DFT results

Within r2SCAN with HSE06 band edges, Mg on Ga's site in GaAlN2 (Pmc21) (remark: further charges may be stable) is found to have a number of unpaired electrons per defect of charge 0 of 1 and a number of unpaired electrons per defect of charge -1 of 0.00. Within r2SCAN+U, a (110)-oriented surface of Ba2FeGe2O7 (#113) (GeO termination above 2 O, from the bulk band edges) is found to have an E_vac − E_VBM of 4.67 eV. Within r2SCAN+rVV10, Sc2GeI2 (#166) is found to have a volume of 28.2 Å³ per atom. A (100)-oriented surface of Ba2HfO4 (#139) (Ba2HfO4 termination above Ba2HfO4) was studied in r2SCAN meta-GGA, where its energy of filled surface states above the top of the valence band equals 0.35 eV, its unoccupied surface-state position below the conduction band edge equals 0.35 eV and its isotropic part of the surface stress tensor (positive for tension) equals 1.5 N/m.